First-principles data

We ran HSE06-D3//r2SCAN+rVV10 on ClF3 on 1 ML H-capped 4H-SiC(0001) (one H atop each top Si) (undissociated, 1.02 molecules/nm²) (remark: not checked against measurements; at best metastable, as a reacted form is lower in r2SCAN+rVV10) and found that its adsorption energy, negative when adsorption is favourable is -0.23 eV.
When H_i in IGZO (No. 10) (Ga and Zn ordered in rows, charge +1, atom: O with 1 H at 0.97 Å, 1 Ga at 1.94 Å and 2 Zn at 2.08 to 2.09 Å, 1.0 Å from the defect) is calculated with PBEsol ΔSCF on r2SCAN geometries (remark: such values missed their lab check), the O 1s XPS chemical shift vs. the equivalent site in the defect-free crystal is 2.10 eV and the O 1s XPS chemical shift vs. the mean of all oxygen sites in the defect-free crystal is 2.19 eV.
When the reaction O-H* + Si(OEt)4 → O-Si(OEt)3* + EtOH (first ligand exchange) on α-cristobalite SiO2(101) with 4.9 single silanols per nm² (1.63 nm² cell) is calculated with ωB97M-V//r2SCAN+rVV10 (remark: not checked against measurements), the adsorption energy of the reactant before it reacts (negative values mean binding) is -1.33 eV, the reaction energy after desorption of the gaseous product, relative to the separated reactants is -0.92 eV, the best-site reaction energy including product desorption, from separated reactants to separated products (best of the sites found) is -1.08 eV, the product-complex energy relative to the separated reactants (products adsorbed, not yet desorbed) is -1.48 eV and the E_des (product) is 0.56 eV.
When an N atom (in N2; bonded to N) of reacted N2O (split into N2 (on Cu) and O (on Cu)) on bare Cu(111) slab (θ = 1.14 nm⁻²) is calculated with r2SCAN+rVV10 (remark: other products may be lower), the N-N bond distance is 1.10 Å and the height h above the top non-H atom of the adsorbate-free slab is 3.2 Å.